Calculated properties

At the r2SCAN level, AlInNi$_6$ (P4/mmm) shows a width of the hyperbolic frequency range of 0.00 eV.
According to r2SCAN, SnAg$_4$ (I4/m) has a width of the hyperbolic frequency range of 0.00 eV.
According to r2SCAN, Pd$_4$Si (P4/nbm) has a width of the hyperbolic frequency range of 0.00 eV.
At the r2SCAN level, Ta2NbWB4 (Amm2) shows a width of the hyperbolic frequency range of 0.00 eV.
At the r2SCAN level, PdIr$_2$Mg$_3$Y$_3$ (P$\bar{6}$2m) shows a width of the hyperbolic frequency range of 0.00 eV.
According to r2SCAN, AlGaCu$_6$ (Pmm2) has a width of the hyperbolic frequency range of 0.00 eV.